DFT results

Within PBEsol on HSE06 geometries, the phosphorus–sulfur complex ($\mathrm{P_{Si}}$–$\mathrm{S_{O}}$) in alpha-quartz silica (#154) (charge 0, spin 1/2, about C1 symmetry, nucleus: Si with 3 O at 1.61 to 1.62 Å and 1 S at 2.06 Å, 3.32 Å from the atom with the most spin) (remark: this charge is never the stable one; the isotropic part lacks core polarization) is found to have an isotropic ²⁹Si hyperfine coupling a of -11.2 MHz and an axial ²⁹Si hyperfine coupling b (A∥ = a + 2b) of -1.71 MHz.
Within DD-PBE0 on HSE06 geometries, chlorine incorporated on the carbon sublattice adjacent to vanadium incorporated on the silicon sublattice in 4H-silicon carbide (4H polytype, charge +1, spin 3/2, on the quasi-cubic site of C and the quasi-cubic site of Si, about Cs symmetry, nucleus: Si with 4 C at 1.85 to 1.93 Å, 2.69 Å from the atom with the most spin) (remark: the isotropic part lacks core polarization) is found to have an isotropic ²⁹Si hyperfine coupling a of -11.7 MHz and an axial ²⁹Si hyperfine coupling b (A∥ = a + 2b) of -0.48 MHz.
The tellurium–tellurium complex ($\mathrm{Te_{Si}}$–$\mathrm{Te_{Si}}$) in c-silicon (charge +1, spin 1/2, about C3v symmetry, nucleus: Si with 4 Si at 2.34 to 2.36 Å, 5.75 Å from the atom with the most spin, mean of 3 alike) was studied in HSE06 (remark: probably depends on the cell's size; the isotropic part lacks core polarization), where its isotropic ²⁹Si hyperfine coupling a equals -17.8 MHz and its axial ²⁹Si hyperfine coupling b (A∥ = a + 2b) equals -0.33 MHz.
Interstitial iridium ($\mathrm{Ir_{i}}$) in beta-silicon nitride (#176) (charge +1, spin 1, about S6 symmetry, nucleus: Si with 4 N at 1.72 to 1.76 Å, 3.47 Å from the atom with the most spin, mean of 6 alike) was studied in PBEsol on HSE06 geometries (remark: the isotropic part lacks core polarization), where its isotropic ²⁹Si hyperfine coupling a equals 1.63 MHz and its axial ²⁹Si hyperfine coupling b (A∥ = a + 2b) equals -0.29 MHz.
The fluorine–oxygen complex ($\mathrm{F_{i}}$–$\mathrm{O_{i}}$) in zinc-blende Si$_{0.5}$Ge$_{0.5}$ (an ordered alloy, charge 0, spin 1/2, about Cs symmetry, nucleus: Si with 4 Ge at 2.39 to 2.43 Å and 1 F at 2.70 Å, 6.13 Å from the atom with the most spin, mean of 2 alike) was studied in PBEsol on HSE06 geometries (remark: this charge is never the stable one; sensitive to the k-mesh; the isotropic part lacks core polarization), where its isotropic ²⁹Si hyperfine coupling a equals -6.28 MHz and its axial ²⁹Si hyperfine coupling b (A∥ = a + 2b) equals -2.91 MHz.
Within DD-PBE0 on HSE06 geometries, the silicon–zinc complex ($\mathrm{Si_{Al}}$–$\mathrm{Zn_{Al}}$) in alpha-aluminum oxide (#167) (charge -1, spin 1/2, about C1 symmetry, nucleus: Si with 3 O at 1.68 to 1.74 Å, part of the defect and with the most spin) (remark: this charge is never the stable one; the isotropic part lacks core polarization) is found to have an isotropic ²⁹Si hyperfine coupling a of -2546 MHz and an axial ²⁹Si hyperfine coupling b (A∥ = a + 2b) of -48.9 MHz.
Ti on Hf's site next to a vacancy of Hf in HfSiO4 (I41/amd) (charge -1, spin 1/2, about C1 symmetry, nucleus: Si with 4 O at 1.58 to 1.66 Å, 3.21 Å from the atom with the most spin) was studied in PBEsol on HSE06 geometries (remark: this charge is never the stable one; the isotropic part lacks core polarization), where its isotropic ²⁹Si hyperfine coupling a equals 3.73 MHz and its axial ²⁹Si hyperfine coupling b (A∥ = a + 2b) equals -0.29 MHz.
The nitrogen–silicon complex ($\mathrm{N_{O}}$–$\mathrm{Si_{Ge}}$) in tetragonal germania (charge 0, spin 1/2, about C2v symmetry, nucleus: Si with 5 O at 1.80 to 1.81 Å and 1 N at 1.89 Å, part of the defect, 1.89 Å from the atom with the most spin) was studied in HSE06 (remark: the isotropic part lacks core polarization), where its isotropic ²⁹Si hyperfine coupling a equals 27.6 MHz and its axial ²⁹Si hyperfine coupling b (A∥ = a + 2b) equals -0.05 MHz.
Within r2SCAN on HSE06 geometries, Cr on Si's site in Si2N2O (Cmc21) (charge -1, spin 3/2, about C1 symmetry, nucleus: Si with 1 O at 1.64 Å and 3 N at 1.69 to 1.74 Å, 2.99 Å from the atom with the most spin) (remark: the isotropic part lacks core polarization) is found to have an isotropic ²⁹Si hyperfine coupling a of -10.1 MHz and an axial ²⁹Si hyperfine coupling b (A∥ = a + 2b) of -0.69 MHz.
Within HSE06, Si on Hf's site next to W on Hf's site in monoclinic HfO2 (P21/c) (charge +1, spin 1/2, about C1 symmetry, nucleus: Si with 4 O at 1.64 to 1.71 Å, part of the defect, 3.82 Å from the atom with the most spin) (remark: the isotropic part lacks core polarization) is found to have an isotropic ²⁹Si hyperfine coupling a of -0.50 MHz and an axial ²⁹Si hyperfine coupling b (A∥ = a + 2b) of -0.29 MHz.